Compound; Symmetry; Case; Functional; E_f [eV]
hexagonal Pd7B3; P63mc; neutral B interstitial (B_i), 40-atom cell, Pd-rich growth conditions; r2SCAN; 2.23